At the r²SCAN+rVV10 level, Na4H2O2BrCl [Pm, No. 6] shows a calculated direct band gap of 4.193 eV.
According to DFT-r2SCAN, Cs4Mg2Cd2As3P [Fmm2, No. 42] has an atomic volume of 31.0 Å3/atom.
According to DFT-HSE06, Cu2ZnSiSSe3 [Cm, No. 8] (-0.8% biaxial strain in the (001) plane) has a lowest Γ-point phonon frequency excluding acoustic modes (imaginary reported as negative) of 68.43 cm-1.
According to BEEF-vdW, HfSnO4 [C2/m, No. 12] has a calculated VBM–CBM gap of 2.35 eV.